Simulation summary

HSE06+D3 run on ordered ZrS1.5Se0.5 (#31), ultrathin sheet, 2L (remark: doubtful) finished: electron affinity = 5.17 eV
r²SCAN+D3(BJ) run on Y2CI2 (P-3m1), sheet, 3 layers finished: electron affinity = 4.53 eV
DFT-LDA run on Ga3NP2 (#44), (010) surface plane, t_film = 21.9 Å finished: electron affinity = 5.15 eV
DFT (PBEsol) run on LuTlS2 (#166), (11-20) surface plane, t_film = 5.8 Å finished: electron affinity = 3.38 eV